DFT results

Calculations on TiAl3 [P-1] with r2SCAN yield a density of states N(E) averaged over approximately EF ± 0.4 eV of 0.430 states/eV per atom and a highest zone-center phonon frequency of the computed cell of 374.0 cm-1.
With HSE06, we obtain for AgBC4N4 [P-43m] a calculated min. direct gap of 6.166 eV.
Calculations on InGaSSe2 [Cc] with vdW-DF3-opt1 yield an E_f of -0.60 eV atom⁻¹.
Calculations on Pd5Al [C2/m] (on the lattice of Pd5Sn) with HSE06 (remark: without LO-TO splitting) yield an ω_max(Γ) of 202 cm-1.